MgAl2SiN4 (No. 121) by r²SCAN+rVV10 -> elongation of the equilibrium shape 1, flatness of the equilibrium shape 1.011, share of the equilibrium shape on its main form of face 63 %, mean surface energy of the equilibrium shape 2.60 J/m², formation energy of a 5 nm particle -1.284 eV per atom, sphericity of the equilibrium shape 0.91
TiMoN2 (No. 59) by r²SCAN -> elongation of the equilibrium shape 1.26, flatness of the equilibrium shape 1.04, share of the equilibrium shape on its main form of face 53 %, mean surface energy of the equilibrium shape 2.312 J/m², formation energy of a 5 nm particle -1.014 eV per atom, sphericity of the equilibrium shape 0.93
Ni3V2O8 (No. 64) by r²SCAN+U -> elongation of the equilibrium shape 1.088, flatness of the equilibrium shape 1.04, share of the equilibrium shape on its main form of face 37 %, mean surface energy of the equilibrium shape 1.08 J/m², formation energy of a 5 nm particle -1.804 eV per atom, sphericity of the equilibrium shape 0.95
Zr3Al2 (No. 136) by r²SCAN -> elongation of the equilibrium shape 1, flatness of the equilibrium shape 1.04, share of the equilibrium shape on its main form of face 24.3 %, mean surface energy of the equilibrium shape 1.84 J/m², formation energy of a 5 nm particle -0.155 eV per atom, sphericity of the equilibrium shape 0.98
K2MgSe2 (No. 72) by r²SCAN+rVV10 -> elongation of the equilibrium shape 1.53, flatness of the equilibrium shape 1.22, share of the equilibrium shape on its main form of face 28 %, mean surface energy of the equilibrium shape 0.393 J/m², formation energy of a 5 nm particle -1.362 eV per atom, sphericity of the equilibrium shape 0.91
Y4HfN4 (R-3m) by r²SCAN -> elongation of the equilibrium shape 1, flatness of the equilibrium shape 1.12, share of the equilibrium shape on its main form of face 74 %, mean surface energy of the equilibrium shape 1.118 J/m², formation energy of a 5 nm particle -1.547 eV per atom, sphericity of the equilibrium shape 0.85
Nb3SeS3 (No. 176) by r²SCAN -> elongation of the equilibrium shape 1.35, flatness of the equilibrium shape 1, share of the equilibrium shape on its main form of face 57 %, mean surface energy of the equilibrium shape 0.76 J/m², formation energy of a 5 nm particle -1.074 eV per atom, sphericity of the equilibrium shape 0.92
Zr3Ge2 (No. 127) by r²SCAN+rVV10 -> elongation of the equilibrium shape 1, flatness of the equilibrium shape 1, share of the equilibrium shape on its main form of face 42 %, mean surface energy of the equilibrium shape 2.08 J/m², formation energy of a 5 nm particle -0.609 eV per atom, sphericity of the equilibrium shape 0.96